Computed values

Q: What does PBE0-D3(BJ)//ωB97X-D3(BJ) give for the gas-phase dissociative ionization e⁻ + Si(NMe2)2(OEt) → Si(NMe2)2⁺ + OEt + 2 e⁻ (remark: not checked against measurements; a structure keeps a stray imaginary mode)?
A: The reaction threshold energy from thermochemistry at 0 K is 10.18 eV.

Q: What does ωB97X-D3(BJ) give for gaseous Sc(MeCp) (name: (methylcyclopentadienyl)scandium)?
A: The Hirshfeld charge q(Sc) is 0.15 e, the q_Hirshfeld(MeCp) is -0.15 e, the Hirshfeld N_α − N_β for the Sc atom is 1.82 and the Hirshfeld spin population of the methylcyclopentadienyl group is 0.18.

Q: What does transition-state theory on ωB97M-V//r²SCAN+rVV10 give for the reaction N-H* + Hf(NMe2)4 → N-Hf(NMe2)3* + HNMe2 (Hf(NMe2)4 = tetrakis(dimethylamido)hafnium) at a full inhibitor layer of benzotriazole (bound by benzotriazole + NH2* → C6H4N3* + NH3; 3.4 per nm²), less one molecule per cell, on amorphous Si3N4 with 4.3 NH2 and 4.3 NH per nm² (1.16 nm² cell, gas at 10 Pa) (remark: not checked against measurements; its edge-sharing tetrahedra may be unusually reactive; one patch of a glass that a learned potential made; the slab has a lower form; with estimated vibrations)?
A: The log10 of net reaction events per site per second at 150 °C, disregarding competing reactions is -10.1, the log10 of net reaction events per site per second at 250 °C, disregarding competing reactions is -9.5 and the log10 of net reaction events per site per second at 350 °C, disregarding competing reactions is -9.0.

Q: What does r2SCAN give for a pair made of a vacancy and Sb on a lattice site in diamond cubic silicon (in the lowest form on its migration path) (remark: a rival form or path lies close; this method missed its lab check)?
A: The minimum principal component of the elastic dipole tensor, charge state -1, Fermi level at the valence band maximum (positive for expansion) is -21.6 eV, the middle principal elastic dipole moment at charge -1, Fermi level at VBM (sign convention: positive expands the crystal) is 0.9 eV and the maximum principal elastic dipole, charge -1, E_F − E_VBM = 0 (positive for expansion) is 0.9 eV.

Q: What does CCSD(T)//PBE0-D3(BJ) give for the gas-phase reaction WCl5 + NH3 → WCl4(NH2) + HCl (remark: not checked against measurements; spin-orbit coupling is treated only roughly)?
A: The reaction enthalpy change, ΔH_rxn (298 K) is -24.0 kJ mol⁻¹.

Task: estimate the r2SCAN result for the Cl–vacancy pair moving on the O sublattice in monoclinic zirconia [P2_1/c] (path: the lowest for long-range travel within one plane, charge +3) (remark: not checked against measurements).
Answer: migration energy 1.83 eV

Q: What does LC-ωPBE-D3(BJ)/SMD//B3LYP-D4 give for the aqueous cleavage of the Ge-Si bond of Ge(SiH3)3-SiH3 (a cluster model of SiGe) by HF (3 further explicit waters, etchant at 1 mol/L, direct path with no adduct) (remark: this method missed its lab check; the change with temperature is unreliable; ωB97M-V's barriers for Ge and SiGe are far above those from measured etch rates)?
A: The log₁₀(k_TST/s⁻¹) per bond (80 °C, [etchant] = 1 M) is -20.1.

Q: What does transition-state theory on rev-vdW-DF2//r²SCAN+rVV10 give for the reaction MoCl5 → MoCl4* + Cl* at a full inhibitor layer of 1-hexyne (bound by BuCCH → C6H9* + ½ H2; 5.6 per nm²), less one molecule per cell, on TiN(100) (clean surface) (1.78 nm² cell, gas at 10 Pa) (remark: not checked against measurements; from a constrained structure, not a true saddle; the adsorbed precursor is ionized, so this holds only at about one per cell; the inhibitors move aside, over an unknown barrier; the top may be a constrained point on the way into the layer; with estimated vibrations)?
A: The Arrhenius activation energy at 400 °C, relative to the adsorbed state is 0.63 eV and the log10 of the first-order rate constant for reaction of the adsorbed species, in s⁻¹, at 400 °C is 7.4.

Task: estimate the rev-vdW-DF2 result for gaseous AsCl3 (from the crystal with space group P212121, 4 formula units per primitive cell).
Answer: dipole moment 1.64 D, smallest harmonic vibrational wavenumber ν̃_min 136 1/cm and As-Cl bond length (avg.) 2.201 angstrom

Q: What does transition-state theory on rev-vdW-DF2//r²SCAN+rVV10 give for the reaction GeH4(g) → GeH3* + H* (dissociative adsorption) at neighbouring atoms of two dimers in one row (bare Ge and bare Ge) on clean Si(001)-(2×1) (2.36 nm² cell) (remark: r2SCAN+rVV10 missed its lab check on barriers; a state with two lone dangling bonds may have a lower, spin-polarized form)?
A: The base-10 logarithm of the rate constant (s⁻¹) at 800 °C, with the adsorbed state as the initial state is 9.3 and the base-10 logarithm of the rate constant (s⁻¹) at 1000 °C, with the adsorbed state as the initial state is 9.7.

Task: estimate the r²SCAN+rVV10 result for a lone Mg atom on free-standing graphene with a divacancy edge-decorated by one H per rim atom (4 rim atoms) (where it lands) (remark: this method missed its lab check).
Answer: vertical distance from the sheet midplane 3.56 angstrom

Task: estimate the PBEsol result for adsorbed atomic Ti on Si/Ti-terminated TiSi2(001) (C49 structure) (ideal cut) (remark: the same calculation in r2SCAN missed its lab check on pure metals' adatoms; its lowest form is Ti on Si's site plus Si adatom; a lower path may exist; uses lower magnetic states in which it wasn't relaxed; this ideal face wouldn't be stable in equilibrium).
Answer: activation energy for migration across [100] 2.49 eV, diffusion activation energy Q = E_f + E_m across [100], stoichiometric crystal at 300 °C 4.12 eV and E_saddle (⊥ [100], relative to the unreconstructed defect) 1.94 eV